Simulation summary

| Compound | Space group | Case | Method | Remark | Result |
|---|---|---|---|---|---|
| hexagonal TaN | P-6m2 | Ca impurity, rich limits from the elemental reference phases or the onset of spontaneous vacancy formation, neglecting secondary compound phases | RPBE on r2SCAN geometries | the same calculation in r2SCAN missed its lab check; a structure wasn't relaxed in its final electronic state; this route is in doubt | activation energy for Ta-vacancy-mediated diffusion at equilibrium under Ta-rich conditions, referenced to the most stable site 5.81 eV; equilibrium activation energy Q for diffusion via Ta vacancies in the N-rich limit, measured from its lowest-energy site 3.92 eV |
| Ru(0001) surface with a monolayer of hydrogen adsorbed at fcc hollow sites | - | surface Ru atom (bonded to 3 H and 9 Ru, and to B of the adsorbate; 0.1 Å above the adsorbate-free surface's top heavy atom; one of 3 alike) beside intact adsorbed BH3, adsorbed at an areal density of 0.99/nm² | RPBE ΔSCF on r2SCAN+rVV10 geometries | its lab check passed, but had no case like this; a bond of the surface opens | BE(Ru 3d5/2) relative to the Fermi edge with single-line experimental calibration 280.07 eV; Ru 3d5/2 chemical shift referenced to the substrate's own Ru 3d5/2 line 0.08 eV |
| cubic OsAl | Pm-3m | self-supporting film (orientation (111), thickness 3.03 nm), thickness 35 atomic layers, two Al-terminated surfaces, T = 300 K, I ∥ [1-21] | r²SCAN | not checked against measurements | ballistic conductance per unit width at E − EF = -0.2 eV 35.9 G₀/nm; ballistic conductance per unit width at E − EF = -0.1 eV 36.7 G₀/nm; ballistic conductance per unit width at E − EF = +0.1 eV 31.2 G₀/nm; ballistic conductance per unit width at E − EF = +0.2 eV 29.9 G₀/nm |
| the reaction SiI2N(C(CH3)(NCH3))(CH3)* → SiIN(C(CH3)(NCH3))(CH3)* + I* on Ni/Si-terminated NiSi(010) (axes b < a < c) | - | - | r2SCAN+rVV10//rev-vdW-DF2 | not checked against measurements | reaction energy E_rxn, non-interacting separate adsorbates -0.64 eV |
| a single Ta adatom at a B step (with a triangular microfacet) of Hf(0001) | - | - | transition-state theory on r2SCAN+rVV10 with PBEsol's prefactor | this method missed its lab check on barriers; the adatom is metastable, as it's lower once it enters or rearranges the surface; the slab's magnetism may be an artefact; the prefactor is assumed, and may be tenfold off | step-edge exchange rate per path for adatom descent at 25 °C 4.3e+09 s⁻¹; step-edge exchange rate per path for adatom descent at 100 °C 1.4e+10 s⁻¹; step-edge exchange rate per path for adatom descent at 250 °C 5e+10 s⁻¹ |
| V_N carrying 2 extra H atoms near the Si3N4/Si(001) heterointerface | - | 3.7 Å from interface 1 on the amorphous Si3N4 side | TASK | one site in one model; one charge is only metastable; the passivant doesn't stay bonded at the defect; the same calculation in HSE06 missed its lab check | (+1/0) charge transition level above the Si VBM 1.30 eV |
| F-covered AlN(0001) having three F atoms for each four uppermost Al, at an adsorbed HF coverage of 4.0 nm⁻² | - | 1.00 nm^2 surface supercell | r2SCAN+rVV10 | a rebuilt layer, which a real surface needn't reach; the polar slab has an unscreened field | broken backbonds per supercell 10 |
| β-Ga2O3 | C2/m | Ta on Ga's site, charge +1, spin 1/2, on the Ga site with 6 O at a mean 2.00 Å, about Cs symmetry, nucleus: O with 2 Ga at 1.85 to 1.97 Å and 1 Ta at 2.01 Å, 2.01 Å from the atom with the most spin, mean of 2 alike | PBEsol on HSE06 geometries | sensitive to the k-mesh; the sign means little, as η is near 1 | eQV_zz/h at the ¹⁷O nucleus -3.10 MHz |
| gaseous RhCp(C4H6) | - | name: (butadiene)(cyclopentadienyl)rhodium | binary-encounter-Bethe (BEB) theory on G0W0 levels//ωB97X-D3(BJ) | not checked against measurements | maximum total electron ionization cross section σ_max 30.6 Å²; peak position of the electron-impact ionization cross section 71 eV |
| amorphous oxide of Ga and Zn in the atomic ratio 1:5 | - | O atom (bonded to 1 Ga and 2 Zn; 2.79 Å from the defect) at an O vacancy holding one H (charge -1; as H on metal; the missing O was bonded to 4 Zn; nearest metals Zn at 1.6 Å, Zn at 1.8 Å, Zn at 1.8 Å, Zn at 2.5 Å and Zn at 3.4 Å) | LAK on r2SCAN geometries | such values missed their lab check; a learned potential made the glass; metals trap two of the electrons, and in HSE06 such forms are almost never as stable as charge +1 | ¹⁷O quadrupole coupling C_Q (eQV_zz/h) 4.45 MHz |
| clean rutile TiO2(110) slab | - | ordered monolayer of the sulfonic acid C4H10O3S (R-SO3H → RSO3* + H*, R = butyl, H* on a surface anion) | BEEF-vdW on rev-vdW-DF2 geometries | not checked against measurements; sensitive to the slab's thickness; a small difference, which magnifies errors | energy change per molecule added on taking the packing density from 2.61 to 3.49 per nm² (negative if energy is released) -1.1 eV |
| breakup of surface-bound SiBr2I into an adsorbed SiBrI fragment and one bromine adatom on the scandium/silicon-terminated (010) face of ScSi (c the shortest axis, b the longest) | - | - | harmonic transition-state theory on optB88-vdW//rev-vdW-DF2 | the same calculation in rev-vdW-DF2 missed its lab check on barriers; further bonds break past the saddle | log10 of the rate constant of the forward reaction in s⁻¹ at 200 °C 12.0; log10 of the rate constant of the forward reaction in s⁻¹ at 300 °C 12.1; log10 of the rate constant of the forward reaction in s⁻¹ at 400 °C 12.2; 300 °C reverse rate constant per site at unit coverages, log10(k/s⁻¹) 3.1 |
| bare Rh(111) | - | N atom (in C2H6N; bonded to 2 C, and to 2 Rh of the surface) of the adsorbed product of the step SiMe3(NMe2) → SiMe3* + NMe2*, coverage 1.01 per nm² | r2SCAN ΔSCF on r2SCAN+rVV10 geometries | its lab check passed, but had no case like this; the product may have lower forms | BE(N 1s) relative to the Fermi edge with single-line experimental calibration 398.39 eV |
| elementary step H2O(ad) → OH(ad) + H(ad) on acac-modified Mo(110) (ligand density 2.3 nm⁻²) | - | 1.75 nm² cell, acac: acetylacetonate | r2SCAN+rVV10//rev-vdW-DF2 | the same calculation in rev-vdW-DF2 missed its lab check on clean surfaces' barriers; the layer has a lower arrangement that the search missed; the barrier may be too high, as the path starts above the reactants' lowest state | forward activation barrier from the adsorbed reactant 0.62 eV |
| θ-Al2O3 | C2/m | Ga on Al's site next to a vacancy of Al, charge -2, spin 1/2, on the Al site with 4 O at a mean 1.77 Å and the Al site with 4 O at a mean 1.77 Å, about C1 symmetry, nucleus: Al with 6 O at 1.85 to 2.02 Å, 1.9 Å from the atom with the most spin | HSE | the isotropic part lacks core polarization | ²⁷Al principal hyperfine constant Aii (smallest in magnitude) -21.4 MHz; intermediate-magnitude principal component of A(²⁷Al) -24.8 MHz; ²⁷Al principal hyperfine constant Aii (largest in magnitude) -25.0 MHz |
| lone Ag ad-atom on Os(0001) | - | - | RPBE | the same calculation in r2SCAN+rVV10 missed its lab check on barriers | surface migration energy by the hopping mechanism, easiest direction 0.071 eV |
| amorphous oxide of Ga and Zn in the atomic ratio 5:1 | - | O atom (bonded to 2 Ga and 1 Zn; 2.97 Å from the defect) at an O vacancy (charge 0; the missing O was bonded to 3 Ga; nearest metals Ga at 1.6 Å, Ga at 1.7 Å, Ga at 2.3 Å, Ga at 3.2 Å and Ga at 3.3 Å) | HSE06 on r2SCAN geometries | such values missed their lab check; a learned potential made the glass; includes a lasting rearrangement of the glass | ¹⁷O quadrupole coupling C_Q (eQV_zz/h) 5.12 MHz |
| (2×1)-reconstructed Si(100) surface with one Si–NH2 and one Si–H per dimer, all Si–NH2 on the same side of the row | - | Cl atom (bonded to Si; Cl-Si 2.13 Å) of intact adsorbed SiCl4, adsorbed at an areal density of 0.85/nm² | HSE06 ΔSCF on r2SCAN+rVV10 geometries | its lab check passed, but had no case like this | Cl 2p3/2 BE (vs. E_vac of the adsorbate-free surface, one-point calibration to experiment) 203.14 eV |
| cubic diamond (C) | - | complex of a lattice vacancy and a lattice vacancy, charge -1, spin 1/2, about Cs symmetry, nucleus: C with 3 C at 1.49 to 1.51 Å, 3.04 Å from the atom with the most spin, mean of 2 alike | HSE | may be spin-contaminated | ¹³C isotropic hyperfine parameter a_iso -213 MHz; ¹³C anisotropic hyperfine parameter b (A∥ = a + 2b) -56.3 MHz; integrated spin magnetization in the atom's Voronoi volume -0.543 electrons; spin-up minus spin-down s occupation in the atom's PAW sphere -0.039 electrons; PAW-sphere p spin population of the atom -0.315 electrons |
| α-cristobalite SiO2(101) with a single-silanol surface concentration of 4.9 × 10¹⁴ cm⁻² | - | reaction O-As(NMe2)2* + H2O → O-As(NMe2)(OH)* + HNMe2 (co-reactant's ligand exchange; following O-H* + As(NMe2)3 → O-As(NMe2)2* + HNMe2; the grafted As is bonded to one O of the surface), slab area 1.63 nm² per cell | HSE06-D3(BJ)//r2SCAN+rVV10 with a CCSD(T) cluster correction | not checked against measurements | ΔE_ads of the pre-reaction complex (negative when bound) -0.73 eV; energy of the separated products relative to the separated reactants 0.12 eV; reaction energy ΔE from non-interacting reactants to adsorbed products, desorption not included 0.50 eV |
| tetragonal SrTiO3 | I4/mcm | Ni on Ti's site, charge 0, atom: O with 1 Ni at 1.91 Å, 1 Ti at 1.97 Å and 4 Sr at 2.67 to 2.77 Å, 1.9 Å from the defect | HSE06 ΔSCF on r2SCAN geometries | such values missed their lab check | O 1s BE shift referenced to the same crystallographic site in the pristine host -0.02 eV; O 1s core-level binding energy shift relative to the average over O sites in the perfect crystal -0.03 eV |
| decomposition of adsorbed SiF2N(CH3)2 to adsorbed SiFN(CH3)2 and adsorbed F on silicon-terminated HfSi(210) (indexed with b < c < a) | - | - | RPBE//rev-vdW-DF2 | not checked against measurements | reaction energy E_rxn, non-interacting separate adsorbates -0.34 eV |
| ordered Hf0.5Zr0.5O2 | Pc | complex of hafnium-site aluminum and hafnium-site tantalum, polar orthorhombic phase, Hf and Zr in alternate (001) planes, charge -1, spin 1/2, about C1 symmetry, nucleus: O with 1 Al at 2.05 Å, 2 Zr at 2.15 to 2.31 Å and 1 Ta at 2.26 Å, 2.26 Å from the atom with the most spin | HSE | - | oxygen-17 hyperfine interaction tensor eigenvalue closest to zero 2.96 MHz; ¹⁷O principal hyperfine coupling constant (middle by magnitude) 4.58 MHz; largest-magnitude principal value of the ¹⁷O hyperfine tensor -8.64 MHz; core-polarisation term of the isotropic ¹⁷O HFCC 2.02 MHz |
| gas-phase dissociative ionization e⁻ + S(NEt2)2 → S(NEt2) + NEt2⁺ (rearranged) + 2 e⁻ | - | - | r2SCAN-D4//ωB97X-D3(BJ) | not checked against measurements | 0 K thermochemical threshold energy 6.93 eV |